Computed values

| Compound | Space group | Theory | Remark | Result |
|---|---|---|---|---|
| MnCoNbSi2 | I-4m2 | SOGGA | not the ground state | near-Fermi-level density of states (DOS, window half-width ≈ 0.2 eV) 0.874 states/eV per atom; spin polarisation near the Fermi level -53.57 %; max. atomic spin moment ms 1.734 μ_B |
| Cd3Be2Se5 | Imm2 | GGA-PBEsol | - | calculated smallest valence-to-conduction band gap at the same k-point 1.192 eV |
| NaIBr6 | P-1 | r²SCAN | - | ΔEf -0.6 eV/atom |
| SrCu5Te6 | C2/m | GGA-PBEsol | - | near-Fermi-level density of states (DOS, window half-width ≈ 0.4 eV) 0.427 states/eV per atom |